Crystal, Symmetry, Functional, Atomic volume [A^3/atom]
SrLa, P-3m1, HSE06, 46.8